DFT results

## yttrium monosilicide (#63), Si-on-Y antisite, lowest such form found
r²SCAN results
relaxation volume (96-site supercell): -1.4 Å³
Bader charge of the antisite Si atom: -0.69 e

## the aqueous cleavage of the Ge-Ge bond of GeH(GeH3)(OH)-GeH3 (a cluster model of germanium) by water, 3 further explicit waters, in pure water, an alternative to the lowest path found, direct path with no adduct
r2SCAN-D4/SMD//B3LYP-D4 results
remark: this method missed its lab check; the vibrations don't confirm a saddle; ωB97M-V's barriers for Ge and SiGe are far above those from measured etch rates
Gibbs energy barrier at 25 °C (largest rise from the reactants or any minimum reached first): 136.0 kJ/mol

## reaction Ru(dmbd)(CO)3* → Ru(CO)3* + dmbd* on Ru(0001) precovered with 7.5 O per nm², 1.59 nm² cell, dmbd: 2,3-dimethylbutadiene
harmonic transition-state theory on optB88-vdW//rev-vdW-DF2 results
remark: the same calculation in rev-vdW-DF2 missed its lab check on clean surfaces' barriers; a lower path may have been missed; only an estimate, as no saddle converged; may be too fast, as any rise to the separated fragments isn't counted
log10 of the reaction probability per collision from the gas (300 °C, if the layer doesn't block it): 0.0

## (112̄0)-cut slab of B4 (wurtzite, P63mc) GaN with 5 cationic layers and vacuum on both sides, bare
r2SCAN+rVV10 results
remark: not checked against measurements; the k-mesh can miss a band edge
ionisation energy (mean of both faces): 6.05 eV
electron affinity (mean of both faces): 4.02 eV
calculated band gap (counting any surface states): 2.03 eV

## otherwise hydrogen-covered 4H-SiC(0001̄), reaction C2H5* → H* + C2H4(g) (β-hydride elimination; the group's β H atom goes to the C atom that bore the alkyl) at two neighbouring top atoms (C-C2H5 and C-H), 0.98 nm² cell
r2SCAN+rVV10 results
Bader charge of the reacting H atom at the transition state: 0.26 e

## C in place of one Mo atom 5.2 Å below the Mo(111) surface, C relaxes off the site
r2SCAN+rVV10 on rescaled rev-vdW-DF2 geometries results
remark: the same calculation in rev-vdW-DF2 missed its lab check on pure metals
substitution energy (C taken from gaseous CH4 minus 2 H2, Mo returned to solid Mo): 4.30 eV

## free pair of neutral manganese and mercury atoms, lowest electronic state found, spin-unrestricted
scalar-relativistic ωB97M-V results
remark: unlike r2SCAN's
net number of unpaired spins (0.6 Å apart): 1
net number of unpaired spins (0.7 Å apart): 1
net number of unpaired spins (0.8 Å apart): 1
net number of unpaired spins (0.9 Å apart): 1
net number of unpaired spins (1.5 Å apart): 3

## La-Mo co-doped Pbcn HfO₂ (6.25 cat.% La, 3.12 cat.% Mo), stress-free, one quasi-random Hf29La2MoO64 cell
r2SCAN+rVV10 results
effective coordination number of O: 2.8
mean bond length of O: 2.078 Å

## gaseous BrF5, name: bromine pentafluoride
binary-encounter-Bethe (BEB) theory on Hartree-Fock orbitals with an ωB97M-V threshold results
remark: not checked against measurements
electron-impact ionization rate coefficient (Maxwellian electrons, kT = 2 eV): 1e-17 m³/s
electron-impact ionization rate coefficient (Maxwellian electrons, kT = 3 eV): 1.9e-16 m³/s
electron-impact ionization rate coefficient (Maxwellian electrons, kT = 5 eV): 2.5e-15 m³/s
electron-impact ionization rate coefficient (Maxwellian electrons, kT = 10 eV): 2.4e-14 m³/s

## one I atom replacing one Si atom 1.4 Å under the Si-terminated (111) face of NiSi₂
r2SCAN+rVV10 on rescaled rev-vdW-DF2 geometries results
remark: the same calculation in rev-vdW-DF2 missed its lab check on pure metals; metastable, as the impurity lies over 1 eV lower away from the site
substitution energy (I taken from gaseous HI minus ½ H2, Si returned to solid Si): 4.62 eV
segregation energy (from the like site 4.6 Å deep, negative if this site is favored): -0.13 eV

## free-standing (010) slab of monoclinic (P21/c) ZrO₂ with 6 cation layers, with 2 HF taken up on each face per 27 Å² cell
HSE06 on r2SCAN+rVV10 geometries results
remark: not checked against measurements; sensitive to the arrangement of H; the k-mesh can miss a band edge
electron affinity (from the bulk band edge, mean of both faces): 3.16 eV

## amorphous InGaZnO_x (In/Ga/Zn molar ratio 1/1/4), Zn atom (bonded to 4 O at 1.98 to 2.00 Å), defect-free, quenched sample 1
LAK on r2SCAN geometries results
remark: such values missed their lab check; a learned potential made the glass; the sign means little, as η is near 1
quadrupole coupling C_Q of ⁶⁷Zn: 15.0 MHz

## gas-phase reaction AlCl2(StBu) → AlCl2 + StBu
CCSD(T)//PBE0-D3(BJ) results
remark: not checked against measurements
bond dissociation enthalpy at 298 K: 372.4 kJ/mol

## the gas-phase dissociative electron attachment e⁻ + GeMe2F2 → GeMeF2 + CH3⁻
B2GP-PLYP-D3(BJ)//ωB97X-D3(BJ) results
remark: not checked against measurements
thermochemical threshold energy at 0 K: 3.53 eV

## Ga₂O₃ with an amorphous structure, Ga atom (with a share of the trapped electrons; neighbours O at 1.86, 1.87 and 1.93 Å; nearest metal Ga at 2.39 Å; 2.81 Å from the defect) at interstitial H (charge -1; as a hydroxyl; nearest metals Ga at 2.5 Å, Ga at 2.5 Å, Ga at 2.8 Å, Ga at 3.0 Å and Ga at 3.0 Å)
HSE06 on r2SCAN geometries results
remark: such values missed their lab check; a learned potential made the glass; metals trap two of the electrons, and in HSE06 such forms are almost never as stable as charge +1; includes a lasting rearrangement of the glass
quadrupole coupling C_Q of ⁷¹Ga: -29.7 MHz
field-gradient asymmetry η: 0.66

## an O vacancy with added H near the interface of amorphous HfO2 on amorphous InGaZnO4, 2.4 Å into the amorphous InGaZnO4 from interface 1
r²SCAN results
remark: one site in one model; includes a wider rearrangement of the stack; a lower structure may be missing; the passivant doesn't stay bonded at the defect; its depth differs with its charge; not checked against measurements
binding energy (positive if bound) relative to interstitial H 5.8 Å into the amorphous InGaZnO4 (Fermi level at the VBM of amorphous InGaZnO4): 0.01 eV
binding energy (positive if bound) relative to interstitial H 5.8 Å into the amorphous InGaZnO4 (Fermi level at mid-gap of amorphous InGaZnO4): 0.01 eV
binding energy (positive if bound) relative to interstitial H 5.8 Å into the amorphous InGaZnO4 (Fermi level at the CBM of amorphous InGaZnO4): 0.01 eV

## beta-silicon nitride, Si-site As, charge 0, spin 1/2, about Cs symmetry, nucleus: N with 2 Si at 1.68 to 1.71 Å and 1 As at 1.93 Å, 1.93 Å from the atom with the most spin, mean of 2 alike
r2SCAN on HSE06 geometries results
remark: this charge is never the stable one
quadrupole coupling eQVzz/h of ¹⁴N: -2.44 MHz
net spin on the atom (in its Voronoi cell): 0.224 electrons

## alpha-quartz silica (#154), O-site Br, net spin 0 μB at charge +1 and 1 μB at charge 0
HSE06 + one-dimensional multiphonon theory results
remark: one vibration describes it poorly; such values missed their lab check badly, and real capture can be far faster
direct multiphonon capture cross-section at 300 K (hole capture at charge 0): 2.3e-24 cm²
direct multiphonon capture cross-section at 150 K (hole capture at charge 0): 1e-24 cm²
direct multiphonon capture cross-section at 450 K (hole capture at charge 0): 9.2e-24 cm²
direct multiphonon capture coefficient at 300 K (hole capture at charge 0): 1.3e-17 cm³/s
activation energy of the capture cross-section near 300 K (hole capture at charge 0): 0.06 eV

## free pair of neutral selenium and lutetium atoms, lowest electronic state found, relative to the separate atoms
scalar-relativistic MP2 results
remark: not checked against measurements
interaction energy (2 Å apart): -2.615 eV
interaction energy (2.2 Å apart): -4.343 eV

## free pair of neutral strontium and barium atoms, lowest electronic state found
scalar-relativistic r2SCAN results
energy of the next electron configuration found above the lowest (3.25 Å apart): 0.29 eV
energy of the next electron configuration found above the lowest (3.5 Å apart): 0.03 eV
energy of the next electron configuration found above the lowest (3.75 Å apart): 0.28 eV

## lithium niobate (#161), LiNbO3-type structure, in compression along [0001], other stresses relaxed
RPBE results
remark: past the first instability in r2SCAN
true compressive stress (at 18% compressive strain): 34.9 GPa
true compressive stress (at 20% compressive strain): 39.2 GPa
true compressive stress (at 22% compressive strain): 43.4 GPa
true compressive stress (at 24% compressive strain): 47.7 GPa
true compressive stress (at 26% compressive strain): 51.5 GPa
true compressive stress (at 28% compressive strain): 55.1 GPa

## CH₃CH₂CH₂ on the Co/Si-terminated (100) surface of CoSi
rev-vdW-DF2 results
shortest bond from adsorbate C to surface Si: 1.94 Å
C-H bond length within the adsorbate: 1.14 Å
longest C-C bond length within the adsorbate: 1.53 Å

## the reaction CH3OH* → CH3O* + H* on Si-terminated tetragonal MoSi2(112)
harmonic transition-state theory on RPBE//rev-vdW-DF2 results
log10 of the forward rate constant in s⁻¹ (200 °C): 9.0
log10 of the forward rate constant in s⁻¹ (300 °C): 9.7
log10 of the forward rate constant in s⁻¹ (400 °C): 10.1
log10 of the backward rate constant in s⁻¹ (300 °C, per site at unit coverages): -2.9
log10 of the reaction probability per collision from the gas (300 °C): -5.3

## amorphous InGaZnO_x (In/Ga/Zn molar ratio 2/1/1), O atom (bonded to 2 In and 1 Ga; 2.98 Å from the defect) at an O vacancy holding one H (charge +1; as H on metal; the missing O was bonded to 2 In and 2 Zn; nearest metals Zn at 1.8 Å, Zn at 2.0 Å, In at 2.3 Å, In at 2.6 Å and Ga at 3.4 Å)
r²SCAN results
remark: not checked against measurements; a learned potential made the glass; without the cell's charged background, about 0.2 eV higher per unit of positive charge; with the core hole its sign may differ
initial-state O 1s binding-energy shift (relative to its element's mean in the defect-free film): -0.01 eV
initial-state O 1s binding-energy shift (relative to the same atom without the defect): 0.24 eV

## ordered Ga₀.₁₂₅Al₀.₈₇₅N (#8), Al-site Pt, an ordered alloy, on the 2a site with 4 N neighbours at a mean 1.90 Å, in the growth that favours it most, with chemical potentials relative to the elements of -1.36 eV for Pt and -2.23 eV for Al
r2SCAN with HSE06 band edges results
remark: not checked against measurements
formation energy with Fermi level at valence band top (charge +2): 4.55 eV
formation energy with Fermi level at valence band top (charge +1): 5.26 eV
formation energy with Fermi level at valence band top (charge 0): 6.91 eV
formation energy with Fermi level at valence band top (charge -1): 9.83 eV
formation energy with Fermi level at valence band top (charge -2): 13.50 eV
formation energy with Fermi level in mid gap: 6.91 eV

## wurtzite AlN with Lu on 25% of the cation sites, stress-free, one quasi-random Al36Lu12N48 cell
GGA-PBEsol results
static permittivity perpendicular to c (at fixed strain): 9.51
static permittivity along c (at fixed strain): 12.17

## surface reaction CCHCHCHCHO_ads → CCHCHCHCO_ads + H_ads on single-crystal Rh(211)
RPBE//rev-vdW-DF2 results
activation barrier from the adsorbed reactant: 0.53 eV

## reaction cyclo[C(CH2CH3)(SiH2)CHCHCHCH]* → (EtCp)* + SiH2* on IrSi(011)
non-spin-polarized r2SCAN+rVV10//rev-vdW-DF2 in VASP results
remark: the same calculation in rev-vdW-DF2 missed its lab check; these minima needn't be the lowest
forward barrier from the local minimum just before the transition state: 1.051 eV
reverse barrier from the local minimum just after the transition state: 0.800 eV

## the reaction AlBr2Cl* → AlBrCl* + Br* on Al-terminated Al3Ta(110)
RPBE//rev-vdW-DF2 results
activation barrier from the adsorbed reactant: 0.33 eV
energy of the transition state relative to the gas-phase reactant: -1.14 eV

## antipolar orthorhombic (Pbca) HfO₂ doped with 3.12 cat.% Ti, stress-free, one quasi-random Hf31TiO64 cell
r2SCAN+rVV10 results
remark: not checked against measurements
energy relative to the polar Pca21 phase: -18.9 meV per formula unit

## amorphous InGaZnO₄ quenched at 3 K/ps, O atom (bonded to 3 In and 1 Zn; 3.32 Å from the defect) at an O vacancy holding one H (charge +1; as H on metal; the missing O was bonded to 2 In and 1 Zn; nearest metals Zn at 2.1 Å, In at 2.1 Å, In at 2.1 Å, Ga at 3.0 Å and Zn at 3.5 Å)
r²SCAN results
remark: such values missed their lab check; a learned potential made the glass
quadrupole coupling C_Q of ¹⁷O: -2.75 MHz
field-gradient asymmetry η: 0.36

## free pair of neutral boron and fluorine atoms, lowest electronic state found, relative to the separate atoms
scalar-relativistic Hartree-Fock results
remark: not checked against measurements
interaction energy (0.25 Å apart): 703.8 eV
interaction energy (0.3 Å apart): 481.3 eV
interaction energy (0.35 Å apart): 349.4 eV
interaction energy (0.4 Å apart): 262.5 eV
interaction energy (0.45 Å apart): 195.9 eV
interaction energy (0.5 Å apart): 142.0 eV